Computed values

formula & space group & case & functional & remark & result \\
\hline
decomposition of surface-bound SiI2CH3 to surface-bound CH3 and SiI2 on silicon-terminated Mo3Si(110) & - & - & RPBE//rev-vdW-DF2 & - & forward activation barrier from the adsorbed reactant 1.39 eV \\
baddeleyite-type HfO2 & - & interstitial Ar atom, lowest-energy state along the hop path & hybrid DFT (HSE06) & not checked against measurements & P_min (q = 0), lowest principal value of the elastic dipole tensor Pij (P > 0 for expansion) 11.9 eV; P2 (q = 0), elastic dipole tensor eigenvalue with P1 ≤ P2 ≤ P3 (positive for expansion) 16.7 eV; highest principal component of the elastic dipole tensor, P_max (charge state 0, positive for expansion of the host) 17.1 eV \\
single gas-phase pair of neutral Br and Ru atoms & - & lowest electronic state identified & scalar-relativistic r2SCAN & - & HOMO level at 2.2 Å separation -4.76 eV \\
perovskite modification of SrHfO3 & - & stress-free Pnma structure & r2SCAN+rVV10 & not checked against measurements & shortest pseudocubic lattice constant 4.071 Å; middle pseudocubic lattice constant 4.078 Å; longest pseudocubic lattice constant 4.078 Å; V/Z 67.69 Å³; maximum ionic displacement relative to the ideal sites 0.41 Å \\
InGaZnO4 & P2/m, No. 10 & Zn self-interstitial, Ga and Zn ordered in rows, charge +2, on the In site with 6 O at 2.17 to 2.23 Å, atom: O with 2 Zn at 1.94 to 2.13 Å and 2 In at 2.19 Å, 1.9 Å from the defect & r2SCAN ΔSCF & such values missed their lab check; metastable, as the same atoms form a lower defect & O 1s binding energy shift with respect to the corresponding site in the pristine bulk 0.87 eV; ΔEB(O 1s) relative to the perfect-crystal O site average 0.63 eV; O 1s initial-state CLS vs. the equivalent site in defect-free bulk 1.04 eV; final-state relaxation contribution to the O 1s BE shift from the perfect-lattice value at the same site -0.17 eV \\
amorphous In-Ga-O with In:Ga = 1:1 & - & Ga atom (bonded to 4 O; 2.65 Å from the defect) at an O vacancy (charge 0; the missing O was bonded to 1 In and 3 Ga; nearest metals In at 1.5 Å, Ga at 1.6 Å, Ga at 2.7 Å, Ga at 2.7 Å and Ga at 3.1 Å) & LAK on r2SCAN geometries & such values missed their lab check; a learned potential made the glass; includes a lasting rearrangement of the glass & ⁷¹Ga NMR quadrupolar coupling parameter C_Q -22.3 MHz \\
fluorine interstitial (F_i) in amorphous Ga2O3 & - & averaged over sites, Fermi level at EC, chemical potential from ½F2 & hybrid DFT (HSE06) & a learned potential made the glass; not checked against measurements & defect formation energy, q = -1 -3.66 eV \\
bare (0001)-oriented Ru & - & band of the antisymmetric C-H stretch of CH3 bonded to C (2 modes per cell) at the reacting site after the step EtSH → SEt* + H* (EtSH dissociates at a bond to H), 1.0 nm² per periodic cell & r2SCAN+rVV10 & such values missed their lab check in r2SCAN+rVV10; the product may have lower forms & position of the band's lowest-lying mode in the harmonic approximation 3088 cm-1; highest harmonic frequency in the band 3094 cm-1 \\
gas-phase reaction Cu(acac)(NH3) → Cu(acac) + NH3 & - & acac: acetylacetonato & a collision-limit estimate on r2SCAN-D4//PBE0-D3(BJ) & not checked against measurements & upper limit of log10 k∞ (k∞ in s⁻¹) at 200 °C 2.9; upper limit of log10 k∞ (k∞ in s⁻¹) at 300 °C 5.3; upper limit of log10 k∞ (k∞ in s⁻¹) at 400 °C 7.0 \\
SiO2 on (110)-oriented Si & - & model's 97 Si atoms bonded to four Si in the Si in a stack & PBEsol on HSE06 geometries & atoms' shifts narrowly missed their lab check; one small model of the interface; the frozen core made Si's shifts 12% too large in test molecules & ⟨ΔEB⟩ of Si 2p (initial state, zero at the mean line inside the Si) -0.02 eV; min. initial-state Si 2p CLS (vs. Si interior average) -0.37 eV; maximum initial-state Si 2p CLS with respect to the Si-interior average 0.19 eV \\
solid Zr(C5H4Me)2Cl2 & - & molecular crystal, space group Pnma, 4 formula units per primitive cell, hypothetical packing copied from the Hf analogue & PBE0-D4//rev-vdW-DF2 & the same calculation in rev-vdW-DF2 missed its lab check on differences between like compounds; melting and decomposition are ignored; this method overstates metal-organics' vapor pressures, on average over tenfold & log10 vapour pressure (Pa) at 25 °C -1.3; log10 vapour pressure (Pa) at 100 °C 2.3; log10 vapour pressure (Pa) at 150 °C 3.9; log10 vapour pressure (Pa) at 200 °C 5.2; temperature at which the vapour pressure of the solid reaches 1 Torr 369 K \\
HfO2:Y (Pca2₁, 12.5% cation-site substitution, 3.12% of O sites vacant for charge balance) & - & ε_biax = 0%, (111) film, one Hf28Y4O62 SQS, monodomain, axes: 1 long, 3 along P (P = 0 in fluorite) & DFT (PBEsol) & not checked against measurements & piezoelectric tensor component e33 -0.53 C/m²; piezoelectric tensor component e31 0.10 C/m²; piezoelectric tensor component e32 -0.91 C/m²; piezoelectric tensor component e15 0.28 C/m²; piezoelectric tensor component e24 0.71 C/m² \\